Simulation summary

formula & space group & case & functional & remark & substitution energy [eV] \\
\hline
ilmenite-type ZnSiO3 & R-3 & Fe substituting for Zn, 1 in 8 & SCAN+rVV10 & doubtful: it includes the strain energy of another functional's geometry & 1.10 \\
InAsS₃ & - & phosphorus substituting for arsenic in a sheet, 1 out of 4 & HSE06 & - & 0.21 \\
Pb3S2Te & C2/c & Ag substituting for Pb (site 1 of 2), 1 in 18 & PBEsol & doubtful & 1.11 \\
orthorhombic Cu₃NbS₂Te₂ & Cmm2 & oxygen substituting for sulfur, 1 out of 8 & HSE06 & - & -0.82 \\
Sn2OF5 & C2/m & Se substituting for O, 1 in 4 & PBEsol & - & 3.39 \\
rhombohedral YSc₅InN₇ & R3m & manganese substituting for scandium (site 2 of 5), 1 out of 15 & r²SCAN+rVV10 & doubtful: it includes the strain energy of another functional's geometry & 3.97 \\
tetragonal TaRhNiZn & I4̄m2 & niobium substituting for tantalum, 1 out of 8 & r2SCAN & - & 0.12 \\
triclinic Sr₂SbSnAs & P1̄ & germanium substituting for arsenic, 1 out of 6 & PBEsol & - & 1.78 \\
rhombohedral Ni₃C & R3̄c & tantalum substituting for nickel, 1 out of 24 & LDA & doubtful: it includes the strain energy of another functional's geometry & -0.12 \\
tetragonal Sr₂ZnSi₂O₇ & P4̄2₁m & antimony substituting for zinc, 1 out of 4 & PET-OMat-S (machine-learned potential) & - & 3.33 \\
β-GaS & P6₃/mmc & aluminum substituting for gallium, 1 out of 16 & HSE06+D3(BJ) & doubtful: it includes the strain energy of another functional's geometry & -0.47 \\
orthorhombic Sr₂CuO₃ & Immm & gallium substituting for copper, 1 out of 5 & r2SCAN & - & -1.10 \\
triclinic Ti₃Se₅ & P1̄ & phosphorus substituting for selenium (site 3 of 5), 1 out of 20 & HSE06 & - & 0.82 \\
hexagonal CaRh₆As₄ & P6̄m2 & tin substituting for arsenic (9-fold site), 1 out of 12 & r2SCAN & - & 0.54 \\
Pb4Sn2S3Se3 & P1 & Tl substituting for Pb (site 4 of 4), 1 in 8 & HSE06 & doubtful: it includes the strain energy of another functional's geometry & 0.50 \\
D03-ordered Fe₃Al & - & zirconium substituting for aluminum, 1 out of 8 & MACE-MPA-0 (machine-learned potential) & - & 1.23 \\
cubic PdAl & P2₁3 & nickel substituting for aluminum, 1 out of 16 & PET-OMat-S (machine-learned potential) & - & 1.88 \\
tetragonal TaW₂Mo₃ & P4/mmm & tin substituting for tantalum, 1 out of 4 & HSE06 & - & 1.32 \\
orthorhombic Ge₂Si & C222₁ & aluminum substituting for germanium (site 2 of 3), 1 out of 32 & r²SCAN+SOC & doubtful: it includes the strain energy of another functional's geometry & 0.65 \\
hexagonal MgCu₂ & P6₃/mmc & manganese substituting for magnesium, 1 out of 12 & GAM & doubtful: it includes the strain energy of another functional's geometry & 0.11 \\
Mg2RhAu & Fm-3m & Mn substituting for Rh, 1 in 8 & PET-OMat-S (machine-learned potential) & - & 1.63 \\
trigonal YZr₃Al₈ & P3m1 & sodium substituting for zirconium (next to 12 Al, 3 Y and 1 Zr), 1 out of 9 & PBEsol & - & 1.57 \\
Sn3Ge8Si & Pmm2 & In substituting for Sn (next to 2 Si and 2 Sn), 1 in 12 & BEEF-vdW & doubtful: it includes the strain energy of another functional's geometry & 0.10 \\
AgCuIn2Se4 & I-42m & S substituting for Se, 1 in 16 & r2SCAN & - & -0.13 \\
Ti2As & P31m & Mo substituting for Ti (11-fold site), 1 in 18 & PBEsol & - & 1.37 \\
rhombohedral Pt₂CuIn₄ & R3̄m & silver substituting for platinum, 1 out of 8 & r2SCAN & - & 1.50 \\
monoclinic ordered In₀.₅Al₀.₅P₀.₆₂₅Sb₀.₃₇₅ & Pm & sulfur substituting for phosphorus (site 4 of 5), 1 out of 10 & PBEsol & doubtful & -0.15 \\
Ca2Rh3Pt & R-3m & Sr substituting for Ca, 1 in 8 & MS0 & doubtful: it includes the strain energy of another functional's geometry & 0.60 \\
trigonal Hf₂NbS₃Te₃ & P3m1 & bismuth substituting for tellurium (site 2 of 3), 1 out of 12 & rVV10 & doubtful & 1.21 \\
tetragonal LaRuFeP₂ & I4̄m2 & hafnium substituting for lanthanum, 1 out of 5 & LDA & doubtful: it includes the strain energy of another functional's geometry & 1.77 \\
triclinic CaAsSe₃ & P1 & iodine substituting for selenium (site 4 of 6), 1 out of 18 & PBEsol & doubtful: the cell, or its vacuum, may be too small for this result & 0.15 \\
monoclinic ordered In₀.₁₂₅Ga₀.₈₇₅N & Pm & carbon substituting for nitrogen (site 7 of 8), 1 out of 16 & MACE-MPA-0 (machine-learned potential) & - & 2.53 \\